[HSE06] trigonal AlTiTaO6 (aluminum titanium tantalum oxide) (P-31c): calculated band gap = 3.98 eV
[HSE06] monoclinic Nb7Te12 (niobium telluride) (C2/m): calculated band gap = 0.00 eV
[HSE06] triclinic Rb5Ti2F12 (rubidium titanium fluoride) (P1): calculated band gap = 1.47 eV
[HSE06] C5H9NO3S (P-1): calculated band gap = 3.76 eV
[HSE06] CdAl4As4S (R3m): calculated band gap = 2.26 eV
[r²SCAN] orthorhombic Y3Ge5: calculated band gap = 0.00 eV
[HSE06] rhombohedral HgHfF6 (mercury hafnium fluoride) (R-3): calculated band gap = 5.66 eV
[HSE06] Rb3Cu2AuCl8 (P-3m1): calculated band gap = 0.00 eV
[r²SCAN] hexagonal Y-Nb-Sn compound YNb6Sn6 (P6/mmm): calculated band gap = 0.00 eV
[r²SCAN+rVV10] monoclinic Rb2Ce2CdSe6 (rubidium cerium cadmium selenide) (C2/m): calculated band gap = 1.10 eV
[HSE06] triclinic C12H13NO4 (P-1): calculated band gap = 3.11 eV
[HSE06] monoclinic SrNi4P6 (strontium nickel phosphide) (C2/c): calculated band gap = 0.60 eV
[HSE06] monoclinic Na2PaPo3 (C2/m): calculated band gap = 2.05 eV
[HSE06] CsSc(SO4)2 (P-3m1): calculated band gap = 6.21 eV
[r²SCAN] orthorhombic Y-Ag-Al compound Y3Ag4Al4 (Immm): calculated band gap = 0.00 eV
[HSE06] orthorhombic BiN2F5 (Immm): calculated band gap = 4.42 eV